{"formula": "Cs2TlAlF6", "sg": "Fm-3m", "xc": "r²SCAN", "static k value": 10.1}
{"formula": "Rb₂SiF₆ (rubidium hexafluorosilicate)", "sg": "P-3m1", "xc": "PBEsol", "static k value": 7.0}
{"formula": "double perovskite Ba2YSbO6", "sg": "Fm-3m", "experiment": "static permittivity = 25 (cubic)", "xc": "r²SCAN", "static k value": 21.7}
{"formula": "Na₂SnF₆ (sodium hexafluorostannate)", "sg": "P4₂/mnm", "xc": "r²SCAN+rVV10", "static k value": 4.4}
{"formula": "BiBa₂Cl", "sg": "R-3m", "xc": "r²SCAN+rVV10", "static k value": 16.3}
{"formula": "GaBe₂CuTe₄", "sg": "I-42m", "xc": "HSE06", "static k value": 9.6}
{"formula": "Sr₂SbBr", "sg": "R-3m", "xc": "r²SCAN+rVV10", "static k value": 12.4}
{"formula": "ZnTe (zinc telluride)", "sg": "F-43m", "experiment": "static permittivity = 10.4 (cubic, 300 K)", "xc": "r²SCAN+rVV10", "static k value": 10.3}
{"formula": "Cs2SnF6", "sg": "P-3m1", "xc": "r²SCAN+rVV10", "static k value": 5.8}